| compound | symmetry | theory | result |
|---|---|---|---|
| C$_{28}$H$_{24}$N$_{2}$S$_{2}$ | P$\bar{1}$, triclinic | r2SCAN+rVV10 | nearest-neighbour C–H distance 1.08 Å; nearest-neighbour C–N distance 1.29 Å; smallest carbon–carbon separation d$_{min}$ 1.38 Å; nearest-neighbour C–S distance 1.76 Å |
| Li2Ag2Au2InAl | P-4m2 | r2SCAN | nearest-neighbour Au–Al distance 2.67 Å; nearest-neighbour Li–Au distance 2.67 Å; nearest-neighbour Li–Ag distance 2.70 Å; nearest-neighbour Ag–In distance 2.86 Å |
| black As | - | r2SCAN+rVV10 | smallest arsenic–arsenic separation d$_{min}$ 2.47 Å |
| Rh-Ta-Al compound Rh$_{2}$TaAl | I4/mmm, tetragonal | r2SCAN | nearest-neighbour Rh–Al distance 2.71 Å; nearest-neighbour Rh–Ta distance 2.71 Å |